DFT results

When Mg4SiS6 (Cc, no. 9) is calculated with r2SCAN, the mean atomic volume is 21.6 Å3/atom.
When wulfenite (PbMoO4) (I41/a) is calculated with r2SCAN, the strongest IR peak position is 766 cm⁻¹, the integrated molar absorption coefficient of the strongest IR band is 3605 km/mol, the total infrared intensity is 6055 km/mol and the maximum polar-mode LO frequency ωLO is 893 cm⁻¹.
We ran r²SCAN+U on Ag2NiMnO4 (P2/m, no. 10) (600 K) and found that its frequency ω at which the normalized cumulative κL reaches 50% is 88 cm⁻¹ and its frequency ω at which the normalized cumulative κL reaches 90% is 276 cm⁻¹.
When ordered Ag2Se0.5S0.5 (P4mm, no. 99) is calculated with r2SCAN, the formation energy relative to the convex hull is 16 meV atom⁻¹, the atomization energy per atom is 2.94 eV atom⁻¹ and the ρ is 6.38 g/cm³. As measured, Ag2Se0.5S0.5 (aguilarite, P21/c) has a density of 7.586 g/cm³ (298 K).
When hole-type charge carriers in ordered In1.5Ga0.5O3 (Ia-3, no. 206) is calculated with r²SCAN with spin–orbit coupling, the thermopower at 300 K for a doping level of 1e+18 cm⁻³ is 775 uV/K, the thermopower at 300 K for a doping level of 1e+19 cm⁻³ is 576 uV/K, the thermopower at 300 K for a doping level of 1e+20 cm⁻³ is 378 uV/K and the thermopower at 300 K for a doping level of 1e+21 cm⁻³ is 183 uV/K.
We ran r2SCAN on NaS2 (I-42d, no. 122) (300 K) and found that its κL,a is 0.68 W/mK, its lattice thermal conductivity κl in the b direction is 0.68 W/mK and its LTC along the c-axis is 0.52 W/mK.
We ran r²SCAN+rVV10 on MgTe (R-3m) (at 300 K) and found that its median phonon group velocity (heat-carrying modes, minimum-κ direction) is 0.81 km/s and its median relaxation time of heat-carrying phonons along the lowest-κ direction is 47 ps.
We ran PBEsol with spin–orbit coupling on BaSr2Al2Sn2 (Immm, no. 71) and found that its Drude plasma energy is 2.2 eV, its ⟨v_F²⟩^(1/2) is 0.45 ×10⁶ m/s, its N(EF) for both spins is 0.30 per eV per atom, its λep is 0.25, its transport EPC parameter is 0.27 and its phonon energy at which the cumulative transport electron-phonon coupling reaches half its total is 13 meV.
We ran HSE06 with spin–orbit coupling on SiSe (Cmc2_1, no. 36) and found that its thermoelectric power of the undoped crystal parallel to the a axis at 600 K is -694 uV/K, its thermoelectric power of the undoped crystal parallel to the a axis at 900 K is -459 uV/K, its intrinsic Seebeck coefficient along the b axis at 600 K is 676 uV/K, its intrinsic Seebeck coefficient along the b axis at 900 K is 522 uV/K, its Seebeck tensor component Scc at 600 K without doping is -324 uV/K and its Seebeck tensor component Scc at 900 K without doping is -225 uV/K.
When hole-type charge carriers in wurtzite-stannite Ag2HgSnSe4 is calculated with r²SCAN with spin–orbit coupling (remark: The undoped crystal's own electrons and holes change the coefficient by 10 μV/K or more up to 10¹⁹ per cm³ at 300 K, up to 10²⁰ at 600 K and up to 10²⁰ at 900 K, and the second set's often at heavier doping and lower temperature too. Those values, of which some even have their sign reversed, hang on the gap, and on giving electrons and holes the same relaxation time. r2SCAN usually makes a gap too narrow. HSE06 gives these bands a gap of 0.41 eV), the largest ratio of power factor to scattering time at 300 K is 5.2 ×10¹⁰ W/(m K² s), the largest ratio of power factor to scattering time at 600 K is 19 ×10¹⁰ W/(m K² s) and the largest ratio of power factor to scattering time at 900 K is 33 ×10¹⁰ W/(m K² s).
We ran r²SCAN+U on CsCoF3 (C2/m, no. 12) and found that its calculated band gap Eg is 3.79 eV.
When Nb2(PO4)3 (C2/c, no. 15) is calculated with r2SCAN, the arithmetic mean of the phonon frequencies is 484 cm⁻¹, the Debye temperature θD from the average phonon frequency is 929 K, the largest phonon band gap is 195 cm⁻¹, the zero-point vibrational energy is 90.1 meV atom⁻¹ and the specific isochoric heat capacity cv at T = 298 K is 0.589 kJ/(kg K).